Simulation summary

At the r2SCAN+rVV10 level, Rb2PtBr2Cl4 (#139) shows a ΔH_f of -1.43 eV atom⁻¹.